B2GP-PLYP-D3(BJ)//ωB97X-D3(BJ) predicts that the gas-phase dissociation SnMeF3 → SnMeF2 + F (remark: not checked against measurements) has an energy required to break the bond at T = 0 K of 4.83 eV.

B2GP-PLYP-D3(BJ)//ωB97X-D3(BJ) gives the gas-phase dissociation WF5(NCO) → WF5 + NCO (remark: not checked against measurements) an energy required to break the bond at T = 0 K of 3.95 eV.

ωB97M-V//ωB97X-D3(BJ) gives the splitting of a free RuH(PF3)3 molecule into neutral Ru(PF3)3 and H fragments (remark: not checked against measurements; a ground state's spin is unsure) an energy required to break the bond at T = 0 K of 2.85 eV.

B2GP-PLYP-D3(BJ)//ωB97X-D3(BJ) predicts that the gas-phase dissociation GeCl3(NEt2) → GeCl2(NEt2) + Cl (remark: not checked against measurements) has an energy required to break the bond at T = 0 K of 3.74 eV.